First-principles data

- p(2×2) asymmetric-dimer reconstruction of clean Si(100), surface Si atom (bonded to 3 Si, and to Cl of the adsorbate; 0.3 Å below the adsorbate-free surface's top heavy atom) beside reacted ClF3 (split into Cl (on Si) and 3 × F (on Si)), areal coverage of 0.85 per square nanometer: HSE06 ΔSCF on r2SCAN+rVV10 geometries (remark: other products may be lower) core-level Si 2p3/2 binding energy (from the vacuum level of the adsorbate-free surface, calibrated to one measured line) 105.13 eV, core-level Si 2p3/2 binding-energy shift (relative to the substrate's own line) 0.84 eV